DFT results

crystal  space group  system  method  remark  result
Ni4SbPAs2  Pmm2  1 + 1 superlattice  r²SCAN  -  density of states within about 0.4 eV of the Fermi level 0.498 states/eV per atom
MnFe3Ni3Co  Amm2  1/1 superlattice  PBEsol  -  density of states within about 0.4 eV of the Fermi level 1.178 states/eV per atom; spin polarisation near the Fermi level -60.80 %; largest spin moment on one atom 3.052 μB
TiGeSi  F222  -  PBE  -  density of states within about 0.4 eV of the Fermi level 0.368 states/eV per atom
ordered PdGe0.5Si0.5  Pmn2_1  -  PBE  -  density of states within about 0.4 eV of the Fermi level 0.265 states/eV per atom
Ag2CuSn  Pm  -  LDA  -  density of states within about 0.4 eV of the Fermi level 0.264 states/eV per atom
CuNi  P4/nmm  2 + 2 superlattice  PBE  -  density of states within about 0.4 eV of the Fermi level 0.995 states/eV per atom; spin polarisation near the Fermi level -39.56 %; largest spin moment on one atom 0.389 μB; Drude plasma energy (mean over directions) 5.378 eV; Drude plasma energy (in the basal plane) 5.541 eV; Drude plasma energy (along c) 5.036 eV
LaPtGe  I4_1md  -  AM05  -  density of states within about 0.4 eV of the Fermi level 0.660 states/eV per atom
HfZrCN  P-6m2  4 + 4 superlattice  PBE  -  density of states within about 0.4 eV of the Fermi level 0.247 states/eV per atom
W2Re  Fmmm  -  LDA  -  density of states within about 0.4 eV of the Fermi level 0.785 states/eV per atom
SnPbSi2CGe3  Pmm2  1/1 superlattice  PBEsol  -  density of states within about 0.4 eV of the Fermi level 0.311 states/eV per atom
CuAgIn5Sn  P4mm  1/1 superlattice  r²SCAN  -  density of states within about 0.4 eV of the Fermi level 0.367 states/eV per atom
YAuZn  I4mm  -  r2SCAN+rVV10  doubtful  density of states within about 0.4 eV of the Fermi level 0.424 states/eV per atom
InAuB2C2  P-3m1  -  vdW-DF-cx  -  density of states within about 0.4 eV of the Fermi level 0.337 states/eV per atom
ScNbRuFe  P4mm  -  LDA  -  density of states within about 0.4 eV of the Fermi level 0.533 states/eV per atom
CoNiCu  Imm2  -  r²SCAN  -  density of states within about 0.4 eV of the Fermi level 0.873 states/eV per atom; spin polarisation near the Fermi level -67.88 %; largest spin moment on one atom 1.953 μB
LiLaCdSbAs  Pmmm  1/1 superlattice  PBEsol  -  density of states within about 0.4 eV of the Fermi level 0.370 states/eV per atom
CoNiSi2  Pmm2  -  PBE  -  density of states within about 0.4 eV of the Fermi level 0.368 states/eV per atom; spin polarisation near the Fermi level -21.81 %; largest spin moment on one atom 0.382 μB
PdRh  R-3m  1/1 superlattice  AM05  -  density of states within about 0.4 eV of the Fermi level 1.635 states/eV per atom
A15 Nb3Ir  -  -  vdW-DF-cx  -  density of states within about 0.4 eV of the Fermi level 0.766 states/eV per atom
TaSbNb2C2S2  Pmm2  1/1 superlattice  LDA  -  density of states within about 0.4 eV of the Fermi level 0.316 states/eV per atom
HfTaZr2Nb2N6  P3m1  2/2 superlattice  r²SCAN  -  density of states within about 0.4 eV of the Fermi level 0.363 states/eV per atom
TaWSe2S2  P3m1  4/4 superlattice  PBE  -  density of states within about 0.4 eV of the Fermi level 0.361 states/eV per atom
Hf2CN  P4/nmm  2 + 2 superlattice  PBE  -  density of states within about 0.4 eV of the Fermi level 0.197 states/eV per atom
PtPdSe4  P2/m  -  AM05  -  density of states within about 0.4 eV of the Fermi level 0.346 states/eV per atom
Pt2CuAl  P4/mmm  -  r²SCAN  -  density of states within about 0.4 eV of the Fermi level 0.194 states/eV per atom
AgAuPdSn  Pmn2_1  -  PBE  -  density of states within about 0.4 eV of the Fermi level 0.374 states/eV per atom
NbSSe  P-6m2  -  PBE+rVV10L  doubtful  density of states within about 0.4 eV of the Fermi level 0.690 states/eV per atom
Li2AgBi  F-43m  -  LDA  -  density of states within about 0.4 eV of the Fermi level 0.106 states/eV per atom
Co2Pd2BiSbAs2  Pmm2  2 + 2 superlattice  WC  -  density of states within about 0.4 eV of the Fermi level 0.683 states/eV per atom
Ni2SnBi  P-6m2  1 + 1 superlattice  LAK  -  density of states within about 0.4 eV of the Fermi level 0.494 states/eV per atom
SrLaPd4Ge4  P4/mmm  1/1 superlattice  LAK  -  density of states within about 0.4 eV of the Fermi level 0.547 states/eV per atom
AlB2-type TiB2  P6/mmm  -  PBEsol  -  density of states within about 0.4 eV of the Fermi level 0.131 states/eV per atom